Simulation summary

* hexagonal Mg3Zn4 (space group P6_3/m): DFT-r2SCAN energy of formation 0.0 eV per atom
* Sr3Au4Zn2 (space group C2/m): DFT-r2SCAN energy of formation -0.7 eV per atom
* WSe4At (space group P-1): r2SCAN+rVV10 energy of formation -0.3 eV per atom
* triclinic Eu2As2O7 (space group P1): DFT-r2SCAN energy of formation -2.3 eV per atom